Crystal, System, Theory, Remark, Result
the gas-phase reaction CuCp(NCMe) → CuCp + MeCN, NCMe: acetonitrile, a collision-limit estimate on PBE0-D3(BJ), not checked against measurements, log₁₀ of the upper-bound high-pressure-limit rate coefficient in s⁻¹ at 200 °C 0.7; log₁₀ of the upper-bound high-pressure-limit rate coefficient in s⁻¹ at 300 °C 3.7; log₁₀ of the upper-bound high-pressure-limit rate coefficient in s⁻¹ at 400 °C 5.8
gas-phase reaction MoCl(OiPr)4 → Mo(OiPr)4 + Cl, -, a collision-limit estimate on ωB97M(2)//PBE0-D3(BJ), not checked against measurements; a ground state's spin is unsure, log₁₀ of the upper-bound high-pressure-limit rate coefficient in s⁻¹ at 200 °C -20.5; log₁₀ of the upper-bound high-pressure-limit rate coefficient in s⁻¹ at 300 °C -14.0; log₁₀ of the upper-bound high-pressure-limit rate coefficient in s⁻¹ at 400 °C -9.3
gas-phase reaction InMe2(NH2) → InMe2 + NH2, -, a collision-limit estimate on CCSD(T)//PBE0-D3(BJ), not checked against measurements, log₁₀ of the upper-bound high-pressure-limit rate coefficient in s⁻¹ at 200 °C -17.4; log₁₀ of the upper-bound high-pressure-limit rate coefficient in s⁻¹ at 300 °C -11.2; log₁₀ of the upper-bound high-pressure-limit rate coefficient in s⁻¹ at 400 °C -6.9
the gas-phase reaction TaCl5(AsH3) → TaCl5 + AsH3, -, a collision-limit estimate on ωB97M(2)//PBE0-D3(BJ), not checked against measurements, log₁₀ of the upper-bound high-pressure-limit rate coefficient in s⁻¹ at 200 °C 12.1; log₁₀ of the upper-bound high-pressure-limit rate coefficient in s⁻¹ at 300 °C 13.0
gas-phase reaction GaCl2(NSi2H6) → GaCl2 + NSi2H6, NSi2H6: disilylamido, a collision-limit estimate on r²SCAN-D4//PBE0-D3(BJ), not checked against measurements, log₁₀ of the upper-bound high-pressure-limit rate coefficient in s⁻¹ at 200 °C -19.3; log₁₀ of the upper-bound high-pressure-limit rate coefficient in s⁻¹ at 300 °C -12.5; log₁₀ of the upper-bound high-pressure-limit rate coefficient in s⁻¹ at 400 °C -7.8
gas-phase reaction Cu(acac)(PH3) → Cu(acac) + PH3, acac: acetylacetonato, a collision-limit estimate on r²SCAN-D4//PBE0-D3(BJ), not checked against measurements, log₁₀ of the upper-bound high-pressure-limit rate coefficient in s⁻¹ at 200 °C -1.3; log₁₀ of the upper-bound high-pressure-limit rate coefficient in s⁻¹ at 300 °C 1.8; log₁₀ of the upper-bound high-pressure-limit rate coefficient in s⁻¹ at 400 °C 4.0
gas-phase reaction ZnMe(OSiH3) → Zn(OSiH3) + Me, -, a collision-limit estimate on PBE0-D3(BJ), not checked against measurements, log₁₀ of the upper-bound high-pressure-limit rate coefficient in s⁻¹ at 200 °C -16.8; log₁₀ of the upper-bound high-pressure-limit rate coefficient in s⁻¹ at 300 °C -10.8; log₁₀ of the upper-bound high-pressure-limit rate coefficient in s⁻¹ at 400 °C -6.6
the gas-phase reaction Ti(MeCp)(OMe)3 → Ti(MeCp)(OMe)2 + OMe, -, a collision-limit estimate on ωB97M(2)//PBE0-D3(BJ), not checked against measurements, log₁₀ of the upper-bound high-pressure-limit rate coefficient in s⁻¹ at 200 °C -20.4; log₁₀ of the upper-bound high-pressure-limit rate coefficient in s⁻¹ at 300 °C -13.4; log₁₀ of the upper-bound high-pressure-limit rate coefficient in s⁻¹ at 400 °C -8.5
gas-phase reaction LaCl3(SMe2) → LaCl3 + Me2S, -, a collision-limit estimate on PBE0-D3(BJ), not checked against measurements, log₁₀ of the upper-bound high-pressure-limit rate coefficient in s⁻¹ at 200 °C 6.7; log₁₀ of the upper-bound high-pressure-limit rate coefficient in s⁻¹ at 300 °C 8.7; log₁₀ of the upper-bound high-pressure-limit rate coefficient in s⁻¹ at 400 °C 10.1
gas-phase reaction SbCl2(OEt) → SbCl2 + OEt, -, a collision-limit estimate on PBE0-D3(BJ), not checked against measurements, log₁₀ of the upper-bound high-pressure-limit rate coefficient in s⁻¹ at 200 °C -12.0; log₁₀ of the upper-bound high-pressure-limit rate coefficient in s⁻¹ at 300 °C -6.4; log₁₀ of the upper-bound high-pressure-limit rate coefficient in s⁻¹ at 400 °C -2.5
gas-phase reaction SbBr → Sb + Br, -, a collision-limit estimate on r²SCAN-D4//PBE0-D3(BJ), not checked against measurements, log₁₀ of the upper-bound high-pressure-limit rate coefficient in s⁻¹ at 200 °C -14.9; log₁₀ of the upper-bound high-pressure-limit rate coefficient in s⁻¹ at 300 °C -9.8; log₁₀ of the upper-bound high-pressure-limit rate coefficient in s⁻¹ at 400 °C -6.2
gas-phase reaction Hf(NMe2)3(SMe) → Hf(NMe2)3 + SMe, -, a collision-limit estimate on r²SCAN-D4//PBE0-D3(BJ), not checked against measurements, log₁₀ of the upper-bound high-pressure-limit rate coefficient in s⁻¹ at 200 °C -23.3; log₁₀ of the upper-bound high-pressure-limit rate coefficient in s⁻¹ at 300 °C -15.9; log₁₀ of the upper-bound high-pressure-limit rate coefficient in s⁻¹ at 400 °C -10.8
gas-phase reaction In(dmp) → In + dmp, dmp: 3-dimethylaminopropyl, a collision-limit estimate on r²SCAN-D4//PBE0-D3(BJ), not checked against measurements; spin-orbit coupling is treated only roughly, log₁₀ of the upper-bound high-pressure-limit rate coefficient in s⁻¹ at 200 °C -7.6; log₁₀ of the upper-bound high-pressure-limit rate coefficient in s⁻¹ at 300 °C -3.2; log₁₀ of the upper-bound high-pressure-limit rate coefficient in s⁻¹ at 400 °C -0.2
gas-phase reaction CoCl2(NH3) → CoCl2 + NH3, -, a collision-limit estimate on CCSD(T)//PBE0-D3(BJ), not checked against measurements, log₁₀ of the upper-bound high-pressure-limit rate coefficient in s⁻¹ at 200 °C 4.0; log₁₀ of the upper-bound high-pressure-limit rate coefficient in s⁻¹ at 300 °C 6.1; log₁₀ of the upper-bound high-pressure-limit rate coefficient in s⁻¹ at 400 °C 7.5
the gas-phase reaction SiF3(NEt2) → SiF2(NEt2) + F, -, a collision-limit estimate on r²SCAN-D4//PBE0-D3(BJ), not checked against measurements, log₁₀ of the upper-bound high-pressure-limit rate coefficient in s⁻¹ at 200 °C -55.2; log₁₀ of the upper-bound high-pressure-limit rate coefficient in s⁻¹ at 300 °C -42.5; log₁₀ of the upper-bound high-pressure-limit rate coefficient in s⁻¹ at 400 °C -33.6
gas-phase reaction TeHCl → TeH + Cl, -, a collision-limit estimate on CCSD(T)//PBE0-D3(BJ), not checked against measurements; spin-orbit coupling is treated only roughly, log₁₀ of the upper-bound high-pressure-limit rate coefficient in s⁻¹ at 200 °C -10.8; log₁₀ of the upper-bound high-pressure-limit rate coefficient in s⁻¹ at 300 °C -6.2; log₁₀ of the upper-bound high-pressure-limit rate coefficient in s⁻¹ at 400 °C -3.0